Computed values

## Th6C3N2H [C2/m]
r2SCAN results
N 2p electron count per atom (filled states): 3.9
EF-referenced center of mass of the occupied N 2p partial DOS: -3.40 eV
H 1s electron count per atom (filled states): 1.2
EF-referenced center of mass of the occupied H 1s partial DOS: -5.30 eV

## CuIrRhTa [F-43m]
r2SCAN results
plasma frequency: 2.97 eV
root mean square (RMS) electron velocity on the Fermi surface: 5.60 ×10⁵ m/s
product of resistivity and mean free path: 34.2 ×10⁻¹⁶ Ω m²